Calculated properties

(101) surface of α-cristobalite SiO2 with 4.9 Q³ silanols/nm², band of the O-H stretch of weakly hydrogen-bonded OH bonded to Si (one mode per cell) at the reacting site after the step O-H* + Si(nPr)(OMe)3 → O-Si(OMe)3* + C3H8, 1.6 nm² cell | PBEsol (remark: not checked against measurements; the product may have lower forms; rough, from few k-points) | infrared band strength per cell, summed over the two in-plane axes 470 km/mol
β-Si3N4(0001) with 6.0 NH2/nm² and 6.0 NH/nm², band of the wag of NH2 bonded to Hf and Si (the 3rd highest in wavenumber of 4 such; one mode per cell) at the reacting site after the step N-H* + HfI4 → N-HfI3* + HI, 1.5 nm² cell | PBEsol (remark: not checked against measurements; the product may have lower forms) | out-of-plane IR intensity per cell 38 km/mol